Calculated properties

formula  space group  case  theory  calculated band gap [eV]
TlYS2  R-3m  (11-20) surface, 7.9 Å film  HSE06@PBE  2.5